Within DFT-r2SCAN, Rb3Ni2O4 (Cmcm) is found to have a net magnetic moment μ of 0.11 μB/atom.

LaSI (Pnma, no. 62) was studied in DFT-PBE, where its net magnetic moment μ equals 0.00 μB/atom.

LaOsP (P4/nmm, no. 129) was studied in DFT-PBE, where its net magnetic moment μ equals 0.00 μB/atom.

Within DFT-r2SCAN, USi (Cmcm, no. 63) is found to have a net magnetic moment μ of 0.00 μB/atom.

Th2AsH3 (P-3m1) was studied in DFT-r2SCAN, where its net magnetic moment μ equals 0.00 μB/atom.

Within DFT-r2SCAN, BeZrN$_2$ (Cmcm, no. 63) is found to have a net magnetic moment μ of 0.00 μB/atom.

NaBi$_3$O$_4$(IO$_3$)$_2$ (P1, no. 1) was studied in DFT-PBE, where its net magnetic moment μ equals 0.00 μB/atom.

Within HSEsol, PdHfSe$_2$ (P$\bar{3}$m1, no. 164) is found to have a net magnetic moment μ of 0.00 μB/atom.

Mn$_3$FeSe$_5$ (P1, no. 1) was studied in DFT-r2SCAN, where its net magnetic moment μ equals 1.00 μB/atom.

Na$_3$La$_5$Sb$_6$ (R3, no. 146) was studied in r²SCAN+rVV10, where its net magnetic moment μ equals 0.00 μB/atom.

NiBi$_2$ (P2$_1$/m, no. 11) was studied in r²SCAN+rVV10, where its net magnetic moment μ equals 0.00 μB/atom.

V$_5$S$_8$ (C2/m, no. 12) was studied in DFT-r2SCAN, where its net magnetic moment μ equals 0.00 μB/atom.